DFT results

## sphalerite (ZnS), (110) surface, 9.5 Å film
PET-MAD-S 1.6 (machine-learned potential) results
E_surf: 0.55 J/m²

## GaSe, neutral antisite gallium on the selenium sublattice in a sheet, 36-atom cell
DFT (PBEsol) results
remark: doubtful
net spin magnetic moment per cell: 1 Bohr magnetons

## AlPO4 (space group I-4, No. 82), neutral antisite aluminum on the phosphorus sublattice, under -1% of biaxial strain in the (001) plane, 30-atom cell
DFT (r2SCAN) results
computed maximum gap around the Fermi energy: 5.377 eV
computed occupied-unoccupied gap: 1.027 eV
expt.: undoped AlPO4 (phase not stated): optical gap 8.1 eV

## TiNbRu4Al2 (space group R-3m), neutral Al vacancy, 32-atom cell, from the pure elements
DFT (PBEsol) results
defect formation energy: 5.28 eV

## Si3C2Ge (space group I-4m2, No. 119), (100) surface, 4.9 Å film
DFT (r2SCAN) results
E_vac − E_F: 5.09 eV

## LaY3Al8 (space group P-4m2, No. 115)
DFT-LDA results
density of states N(E) averaged over approximately E_F ± 0.4 eV: 0.538 states/eV per atom

## WMoN2 (space group P3m1, No. 156)
AM05 results
density of states N(E) averaged over approximately E_F ± 0.2 eV: 0.643 states/eV per atom
Fermi velocity averaged over the Fermi surface: 3.747 10⁵ m/s

## TiCoGe2Si2 (space group R3m, No. 160), neutral titanium interstitial, 24-atom cell
MS2 results
density of states N(E) averaged over approximately E_F ± 0.4 eV: 0.442 states/eV per atom

## Cu2InAlO4 (space group P2/m, No. 10)
hybrid DFT (HSE06) results
computed maximum gap around the Fermi energy: 2.527 eV
computed occupied-unoccupied gap: 2.527 eV

## SnPb3Se2Te2 (space group I4/mmm, No. 139)
DFT-LDA results
max. Γ phonon freq. (computed cell): 116.3 cm^-1

## ZnCo2S4 (space group I41/amd, No. 141), substitutional antimony impurity at the zinc site, 1 in 4
DFT (PBEsol) results
remark: doubtful
net spin magnetic moment per cell: 0.388 Bohr magnetons
max. atomic spin moment m_s: 0.036 Bohr magnetons

## CuPt-type InGaAs2, (11-20) surface, 8.3 Å film
PET-OMat-S (machine-learned potential) results
E_surf: 0.44 J/m²

## zinc-blende InP
DFT (PBEsol) results
unit cell dimension a: 5.879 angstrom
expt.: a = 5.869 Å (cubic)

## B1 PbSe, (001) surface, 12.5 Å film
DFT (PBE) results
E_surf: 0.16 J/m²

## KLiTa2O6 (space group R3, No. 146), neutral antisite lithium on the tantalum sublattice (site 1 of 2), 30-atom cell, from the pure elements
DFT (PBEsol) results
defect formation energy: 11.95 eV

## Ge4S5Se3 (space group Cm)
PBE+D3 results
remark: doubtful: it includes the strain energy of another functional's geometry
formation energy from the elements: -0.22 eV per atom

## TiNb3Al2C2 (space group P3m1, No. 156), substitutional germanium impurity at the aluminum site (next to 6 Al, 3 Nb and 3 Ti), 1 in 8
DFT (PBE) results
density of states N(E) averaged over approximately E_F ± 0.4 eV: 0.358 states/eV per atom

## Cs2PtH3F3 (space group Fmm2), (110) surface, 12.4 Å film
DFT (r2SCAN) results
extent of the slab's atomic coordinates along the surface normal: 11.74 angstrom
shortest nearest-neighbor distance: 1.537 angstrom

## L12 Pd3Fe (space group Pm-3m, No. 221), (111) surface, 6.6 Å film
LDA (VWN) results
remark: doubtful: it includes the strain energy of another functional's geometry
E_surf: 1.97 J/m²

## SrPdPt4 (space group P-6m2, No. 187)
MACE-MPA-0 (machine-learned potential) results
aggregate shear-wave velocity V_S: 2.040 km s⁻¹
θ_D from elastic constants: 254.7 K

## Ge2Si (space group Pmn21), (100) surface, 8.0 Å film, hydrogen-capped
DFT (PBE) results
ionization energy: 4.59 eV

## Ba3Sr2Ta2Nb2O15 (space group P3m1, No. 156)
DFT (r2SCAN) results
hole eff. mass (directional harmonic avg.): 1.534 m0

## CdI2-type MgI2
hybrid DFT (HSE06) results
computed band-gap energy: 4.48 eV

## In3Ga2P2As3 (space group Imm2, No. 44)
DFT (PBEsol) results
energy of mixing ΔE_mix (reference states: Ga5P2As3 and In5P2As3, both in space group Imm2): 20.40 meV per atom

## AgCuS (space group Cmcm, No. 63), (010) surface, 13.4 Å film
DFT (PBEsol) results
E_surf: 0.42 J/m²

## WP2 (space group Cmc21, No. 36), (010) surface, 5.6 Å film
DFT (PBE) results
density of states N(E) averaged over approximately E_F ± 0.2 eV: 0.760 states/eV per atom

## Ta3WS8, atomically thin sheet
DFT (PBEsol) results
remark: doubtful: it includes the strain energy of another functional's geometry
mixing enthalpy ΔH_mix with respect to TaS2 and WS2 in the same 2D structure: 7.530 meV per atom

## Ni3Zn2Ga (space group P4/mmm)
DFT-LDA results
density of states N(E) averaged over approximately E_F ± 0.2 eV: 0.521 states/eV per atom

## Nb3AlCN3 (space group Pmm2, No. 25)
DFT (r2SCAN) results
formation energy from the elements: -0.99 eV per atom

## hcp Re (space group P63/mmc), neutral Re interstitial, 36-atom cell, from the pure elements
DFT (PBEsol) results
remark: doubtful: the cell's symmetry or starting geometry may have kept it from a lower structure
defect formation energy: 9.71 eV

## NbWS4 (space group Pmmn, No. 59), atomically thin sheet, 1 layer
DFT (PBE) results
remark: doubtful: it includes the strain energy of another functional's geometry
formation energy from the elements: -0.96 eV per atom

## InN (space group F-43m, No. 216), (110) surface, 12.5 Å film
DFT (PBE) results
ionization energy: 5.15 eV